Calculated properties

clean C54-type TiSi2(001) in comparison with amorphous SiO2 at a surface OH concentration of 4.1 per nm², initial uptake of tricarbonyl(trimethylenemethane)ruthenium with no inhibitor, at 10 Pa precursor | transition-state theory on rev-vdW-DF2//r²SCAN+rVV10 (no better than guessing on published processes) (remark: this method missed its lab check on sticking probabilities; first steps on ideal surfaces, not a film's selectivity; one patch of a glass that a learned potential made; the reference surface relaxed to a lower form; the slab has a lower form; this approach missed its lab check on selectivity; uptake on TiSi2(001) may be too high) | log₁₀ of the uptake selectivity ratio, TiSi2(001) over SiO2, at 150 °C: 8.7